monoclinic Ac4 Cl1 O8 Sb1 Si2 [P2₁/m] / r2SCAN+rVV10 / cell volume per atom: 18 Å³ per atom
orthorhombic Be1 Te4 Zn3 [Pmn2₁], N substituting for Te (N_Te) / a hydrogen-like model (on r2SCAN+rVV10's band mass) (remark: a hydrogen-like estimate) / acceptor ionization energy: 0.06 eV / deepest defect level measured from the nearest band edge: 0.06 eV
orthorhombic B1 Ge1 Li1 O5 Zn1 [Pbam] / r2SCAN / compression modulus: 157 GPa
Cu6Zn7Al4Se8S8 [P1], (1-11) surface / r2SCAN / surface energy γ: 0.5 J m⁻²